Computed values

Task: estimate the r²SCAN result for cubic Mg2NiIr (space group Fm-3m).
Answer: bulk modulus 129 GPa

Q: What does PET-OMat-S (machine-learned potential) give for LaRuC2 (space group Amm2)?
A: The bulk modulus is 135 GPa.